DFT results

reaction RhCl(CO)2* + Si* → Rh(CO)2* + SiCl* on Si-terminated MnP-type RhSi(011) (axes b < a < c) precovered with 12.6 Si per nm², periodic surface cell of 1.58 square nanometres
functional: rev-vdW-DF2
remark: the search may have missed a lower arrangement of the layer
Rh-Cl bond length in the transition state (breaking bond): 2.85 angstrom
chlorine-silicon distance in the activated complex (bond being formed): 2.35 angstrom
ν_imag of the transition state (magnitude, slab frozen): 94 1/cm
net Bader charge of the adsorbate at the transition state: -0.64 e
ZPE correction to the forward barrier: -0.01 eV